First-principles data

At the r2SCAN level, U4Re7Si6 in Im-3m shows a ρ of 14.48 g/cc, a cohesive energy per atom of 6.52 eV/atom and an electronic DOS g(EF) of 0.51 per eV per atom. At the r2SCAN level, TlBi in Pm-3m shows a ρ of 11.13 g/cc, a cohesive energy per atom of 2.06 eV/atom and an electronic DOS g(EF) of 0.582 per eV per atom. According to rev-vdW-DF2, Ta₂Te₃ in C2/m has a ρ of 9.43 g/cc, a formation energy ΔEcp relative to the most competing phases of -12 meV per atom and an electronic DOS g(EF) of 0.46 per eV per atom. Experiment gives SnS (herzenbergite, Pnma) a density of 5.197 g/cm³ (calculated from cell, X-ray). According to rev-vdW-DF2, SnS in P4/nmm has a ρ of 4.95 g/cc. At the r2SCAN level, HfCoC₂ in P4/nmm shows a ρ of 10.97 g/cc, a formation energy ΔEcp relative to the most competing phases of 250 meV per atom, a cohesive energy per atom of 6.87 eV/atom and an electronic DOS g(EF) of 0.43 per eV per atom. According to PBE, RbAg in Pm-3m has a ρ of 3.96 g/cc, a formation energy ΔEcp relative to the most competing phases of 103 meV per atom, a cohesive energy per atom of 1.55 eV/atom and an electronic DOS g(EF) of 0.134 per eV per atom. According to r2SCAN, CaYIr₄Ge₄ in P4/mmm has a ρ of 11.14 g/cc, a formation energy ΔEcp relative to the most competing phases of 9 meV per atom, a cohesive energy per atom of 5.80 eV/atom and an electronic DOS g(EF) of 0.31 per eV per atom. At the r2SCAN+U level, Sc₃V₂F₁₅ in P2/m shows a ρ of 2.67 g/cc and a formation energy ΔEcp relative to the most competing phases of 14 meV per atom. At the LDA level, Zr5Sn3P in P63/mcm shows a ρ of 7.76 g/cc and an electronic DOS g(EF) of 0.43 per eV per atom. According to PBE, ErB₃O₆ in R3 has a ρ of 6.00 g/cc. According to r2SCAN+rVV10, MgMnS₂ in P-6m2 has a ρ of 3.44 g/cc, a formation energy ΔEcp relative to the most competing phases of 22 meV per atom and a cohesive energy per atom of 4.24 eV/atom. According to r2SCAN, VPdGa in F-43m has a ρ of 7.66 g/cc, a formation energy ΔEcp relative to the most competing phases of 305 meV per atom and a cohesive energy per atom of 4.04 eV/atom. According to PBE, NaGeTaO₅ in C2/c has a ρ of 5.52 g/cc, a formation energy ΔEcp relative to the most competing phases of -24 meV per atom and a cohesive energy per atom of 5.85 eV/atom. At the r2SCAN+rVV10 level, Cs₂HgSnS₄ in I-42m shows a ρ of 4.96 g/cc and a cohesive energy per atom of 3.17 eV/atom. As measured, CuInSnSe4 (tetragonal) has a density of 5.7 g/cm³ (experimental). At the r2SCAN+rVV10 level, CuInSnSe₄ in I-4 shows a ρ of 5.52 g/cc, a formation energy ΔEcp relative to the most competing phases of 14 meV per atom and a cohesive energy per atom of 3.49 eV/atom. According to r2SCAN+U, KSrTiOsO₆ in P4/nmm has a ρ of 6.39 g/cc, a formation energy ΔEcp relative to the most competing phases of 1 meV per atom and an electronic DOS g(EF) of 0.07 per eV per atom.